First-principles data

formula	symmetry	case	theory	DOS within ~0.2 eV of E_F [states/eV per atom]
Ni2 Sc1 Zr2	P4/mbm, #127	(100) facet, 14.5 Å film	r²SCAN+rVV10	0.898